According to r²SCAN+U, the (110) surface of ZnCrF5 (space group C2/c) has an ionization potential of 8.00 eV. According to DFT-r2SCAN, MgC2O4 (space group P21/c) has a bulk modulus of 60 GPa. At the DFT-r2SCAN level, the gallium phosphate (100) surface (space group I-4) shows a surface energy γ of 1.01 J/m^2. According to DFT-r2SCAN, Hf1 Pt6 Sc1 (space group P6$_{3}$/mmc) has a net magnetization of 0.00 μB per atom. At the DFT-r2SCAN level, Rh2 Sr2 Zn1 (space group Immm) shows a phonon-limited resistivity at 300 K along the most conductive direction (r2SCAN) of 15.45 micro-ohm cm, a maximum-to-minimum directional resistivity ratio from the r²SCAN functional of 2.12, an electrical resistivity due to phonon scattering at 77 K, calculated with Ziman's formula and the r2SCAN functional of 4.05 micro-ohm cm, a phonon-limited (1/ρ)(dρ/dT) at T = 300 K from r2SCAN of 0.343 % per K, a τ$_{Drude}$ (300 K, r2SCAN) of 18.0 fs and a r2SCAN plasma frequency of 3.77 eV. According to r²SCAN+rVV10, Ca1 Mo6 Te8 (space group R-3) has an ω$_{p}$ (maximum over directions) of 1.25 eV and a ħω_p,max − ħω_p,min of 0.45 eV. According to HSE06, on the structure from r²SCAN+rVV10, scheelite-type CaZnF$_{4}$ has an ion-clamped dielectric constant from the HSE06 hybrid functional of 2.19. According to Boltzmann equation in r²SCAN, with K's mass set to 4, B2 K3 O12 Ta3 (space group P-62m) (temperature: 300, mass of: K, mass: 4.0) has an average lattice thermal conductivity at 300 K (BTE, r2SCAN) with the atomic mass of one element changed of 2.81 W m-1 K-1, a phonon thermal conductivity κ$_{ph}$ in the highest-κ direction at 300 K, from the Boltzmann equation with r2SCAN and a modified mass for one element of 5.53 W m-1 K-1, a minimum over directions of the lattice thermal conductivity κ$_{l}$ at 300 K from r2SCAN Boltzmann transport with mass substitution on one element of 1.45 W m-1 K-1, a κ$_{lat}$ anisotropy ratio (max/min) at 300 K from the r2SCAN phonon BTE with mass substitution on a single element of 3.82, an orientationally averaged lattice thermal conductivity κ$_{l}$ at 300 K with monoisotopic elements and mass substitution on one species (Peierls–Boltzmann equation, r2SCAN) of 2.82 W m-1 K-1 and a mean fractional linewidth ⟨Γ/ω⟩ at T = 300 K from the phonon BTE (r2SCAN, one element assigned a different mass) of 6.80 %. At the DFT-r2SCAN level, Ga1 Ni1 Sn1 (space group F-43m) shows a principal plasma energy ratio ħω_p,mid/ħω_p,max of 1, a planar-surface α$_{s}$ of 34 %, a T$_{vis}$ (daylight, 200 nm thick film) of 0.00 %, a −ε$_{1}$/ε$_{2}$ at 555 nm of 0.00, a reflectance R at λ = 555 nm of 56 % and a reflectance difference between polarizations at 555 nm of 0 points. According to optB86b-vdW, YB2C2 (space group P4/mbm) has a net magnetization of 0.00 μB per atom. According to r²SCAN+U, the (011) surface of LiMnVO4 (space group Cmcm) has a surface energy γ of 0.71 J/m^2. At the Boltzmann equation in r²SCAN+U level, spinel nickel germanate shows a proportion of κ$_{lat}$ due to intermode phonon tunnelling at 300 K (Boltzmann transport, r²SCAN+U) of 2.00 % and a mean phonon Γ/ω at 300 K (r2SCAN+U BTE) of 0.90 %. According to DFT-HSE06, gadolinium borate (space group C2/c) has a computed E$_{gap}$ of 6.99 eV. At the DFT-HSE06 level, Zn3BeTe4 (space group P-43m) shows a volume per atom of 27.2 Å³ per atom. According to DFT-r2SCAN, gadolinium oxyorthosilicate (space group P2$_{1}$/c) (remark: the magnetic order is undecided) has a net magnetization of 0.00 μB per atom. At the r²SCANh level, As4 Be1 Mg1 Si2 (space group I-4) (remark: without LO-TO splitting) shows a maximum zone-center phonon frequency (no LO-TO splitting) of 482 cm^-1. According to Boltzmann equation in r²SCAN, ilmenite-type zinc metastannate (space group R-3) has an off-diagonal share of the lattice thermal conductivity at 300 K from r2SCAN Boltzmann transport of 4.73 %, a max/min LTC anisotropy at 300 K (DFT-r2SCAN + BTE) of 1.29, a smallest principal value of the lattice thermal conductivity tensor at 300 K from the Boltzmann transport equation with r²SCAN of 5.88 W m-1 K-1, a ⟨Γ/ω⟩ (phonon BTE, r2SCAN, 300 K) of 2.28 % and an average lattice thermal conductivity at 300 K from the Boltzmann transport equation with r2SCAN of 7.03 W m-1 K-1. According to DFT-r2SCAN, Cd4ZnO5 (space group I-4) has a volume per atom of 15.3 Å³ per atom. At the DFT-r2SCAN level, the As1 Be1 P1 Si1 (121) surface (space group I2$_{1}$2$_{1}$2$_{1}$) shows a surface energy γ of 1.14 J/m^2. According to r²SCAN, from the elastic constants, 2H-CuAlO2 (space group P63/mmc) has a polycrystalline longitudinal sound velocity of 7.72 km/s, a shear-wave speed in the polycrystal of 4.15 km/s and a Debye temperature (T$_{D}$) derived from the elastic tensor of 622 K. According to DFT-PBEsol, Al8 Fe4 Nb1 (space group I4/mmm) has a mean spin polarisation of the phonon-limited current of 36 %, a max. current spin polarization P$_{max}$ over all directions (e–ph scattering only) of 39 %, a magnitude of the mean phonon-limited current spin polarization of 36 % and an electron-phonon resistivity at 300 K along the direction of highest conductivity of 23.19 micro-ohm cm. At the DFT-HSE06 level, Ca2 Ho1 O6 Ta1 (space group P2$_{1}$/c) (remark: 4f levels left out) shows a computed E$_{gap}$ of 5.70 eV. At the r²SCAN with spin-orbit coupling level, K1 Sb1 Sn1 (space group P6$_{3}$mc) (temperature: 600, doping: 19) shows an electron conductivity effective mass at 600 K and a carrier concentration of 10¹⁹ cm⁻³ of 0.27 m_e, an n-type PF_max (600 K, τ = 10 fs) of 46.3 μW/(cm K²), a peak thermoelectric power factor (PF) for electrons along the most favorable axis at 600 K with a constant relaxation time of 10 fs of 58.2 μW/(cm K²), a transport effective mass at a hole density of 10¹⁹ cm⁻³ and 600 K of 0.38 m_e, a maximum p-type power factor at 600 K (τ = 10 fs) of 10.2 μW/(cm K²) and a (S²σ)_max for hole doping along the highest-PF axis (CRTA, τ = 10 fs, T = 600 K) of 21.1 μW/(cm K²). At the DFT-r2SCAN level, the Ag1 Ga2 Li2 (01-15) surface (space group R-3m) shows a surface energy γ of 0.71 J/m^2.